Computed values

HSE06-D3(BJ)//r2SCAN+rVV10 run on H-covered silicon (001) surface with 2×1 periodicity, apart from the reaction site, containing one As atom in the nearest like top-layer site not bonded to the reaction site, reaction Cl* + H* → HCl(g) (recombinative desorption) at the two atoms of one dimer (Si-Cl and Si-H), no H on As, 2.36 nm² surface cell (remark: not checked against measurements) finished: reaction energy to the separated products = 3.00 eV, surface reaction energy excluding product desorption = 2.66 eV, energy needed to release the adsorbed product into the gas phase = 0.33 eV
transition-state theory on HSE06-D3(BJ)//r2SCAN+rVV10 run on amorphous Si3N4 with surface densities of 4.3 NH2 and 4.3 NH per nm², reaction N-H* + MoCl5 → N-MoCl4* + HCl at a full inhibitor layer of methanesulfonic acid (bound by MeSO3H + NH2* → CH3SO3* + NH3; 3.4 per nm²), 10 Pa gas pressure, 1.16 nm² cell (remark: not checked against measurements; an unconfirmed saddle; its edge-sharing tetrahedra may be unusually reactive; one patch of a glass that a learned potential made; the slab has a lower form; with estimated vibrations) finished: Arrhenius Ea of the reaction from the adsorbed state at 400 °C = 2.06 eV, log10 of the first-order rate constant for reaction of the adsorbed species, in s⁻¹, at 400 °C = -2.2, log10 kr (reverse reaction, kr in s⁻¹) at 400 °C = -1.3, log10 of the fraction of impinging molecules that react at 400 °C = -15.0
rev-vdW-DF2 run on the reaction P2* → 2 P* on Ni-terminated δ-Ni2Si(100) (axes b < a < c) (remark: not checked against measurements; the surface itself rearranges) finished: ΔEr (each adsorbed species calculated separately) = -0.56 eV
LAK on r2SCAN geometries run on amorphous oxide of In and Zn in the atomic ratio 1:3, In atom (bonded to 6 O; 3.36 Å from the defect) at interstitial H (charge +1; as a hydroxyl; nearest metals Zn at 2.5 Å, Zn at 2.5 Å, Zn at 2.6 Å, Zn at 2.6 Å and Zn at 2.6 Å) (remark: such values missed their lab check, which had only other elements; a learned potential made the glass; includes a lasting rearrangement of the glass) finished: C_Q (e²qQ/h) of ¹¹⁵In = -178 MHz
r2SCAN-D4//PBE0-D3(BJ) run on the gas-phase reaction AlHI2 → AlI + HI (remark: the same calculation in ωB97M-V missed its lab check on main-group barriers) finished: ΔH‡(298 K), single step = 222.6 kJ/mol
optB88-vdW//rev-vdW-DF2 run on on Ir(111), the step Ir(cyclo-CH2CHCHCHCHCH)(a) → Ir(a) + cyclo-CH2CHCHCHCHCH(a) (remark: this method puts whole depositions too far uphill) finished: ΔEr (each adsorbed species calculated separately) = 0.19 eV
B2GP-PLYP-D3(BJ)//ωB97X-D3(BJ) run on gas-phase dissociative electron attachment e⁻ + GeCl4(NHMe2) → GeCl3(NHMe2)⁻ (as loosely held pieces) + Cl (remark: not checked against measurements) finished: reaction threshold energy from thermochemistry at 0 K = -0.06 eV
optB88-vdW//r2SCAN+rVV10 run on bare (110) face of tungsten, reaction Hf(NMe2)4 → Hf(NMe2)3* + NMe2* (Hf(NMe2)4 = tetrakis(dimethylamido)hafnium) at a full inhibitor layer of p-toluidine (bound by toluidine → C7H8N* + ½ H2; 2.0 per nm²), 1.48 nm² of surface per supercell (remark: not checked against measurements; an unconfirmed saddle; the inhibitors move aside, over an unknown barrier) finished: transition-state level, with the zero of energy at the separated reactants = 1.09 eV, ETS − EIS, with the adsorbed state as initial state (IS) = 2.21 eV, transition-state destabilization by the inhibitor (positive if raised), inhibited minus uninhibited surface at their respective best sites = 4.05 eV
optB88-vdW//rev-vdW-DF2 run on cyclo[CCCH(O)CHCH](ads) on Mo(321) (remark: the same calculation in rev-vdW-DF2 missed its lab check) finished: formation energy w.r.t. H2O(g) + CH4(g) + H2(g) = 3.85 eV
r2SCAN on HSE06 geometries run on rutile SnO2 in P4_2/mnm, complex formed by F incorporated on the O sublattice and a missing Sn atom (FO–VSn), charge -2, spin 1/2, about C1 symmetry, nucleus: O with 3 Sn at 2.07 to 2.08 Å, 2.63 Å from the atom with the most spin finished: oxygen-17 quadrupole coupling constant (QCC) = 5.26 MHz, spin density integrated over the atom's Voronoi cell = 0.082 electrons
unimolecular rate theory on CCSD(T)//PBE0-D3(BJ) run on gaseous ZnBr2, 10 Pa in 100 Pa of N2 (remark: the same calculation in ωB97M-V missed its lab check on main-group rates) finished: log10 of the upper limit to the total single-step unimolecular decomposition rate in s⁻¹ at 100 °C = -41.4, log10 of the upper limit to the total single-step unimolecular decomposition rate in s⁻¹ at 200 °C = -30.4, log10 of the upper limit to the total single-step unimolecular decomposition rate in s⁻¹ at 300 °C = -23.3, log10 of the upper limit to the total single-step unimolecular decomposition rate in s⁻¹ at 400 °C = -18.3
HSE06+rVV10 on r2SCAN+rVV10 geometries run on one Rh atom on free-standing pristine monolayer InSe, where it lands, in a periodic sheet of 64 atoms finished: top filled electronic level, measured from the vacuum level on the side where the atom sits = -6.19 eV, absolute LUMO level on the vacuum scale, atom side = -4.32 eV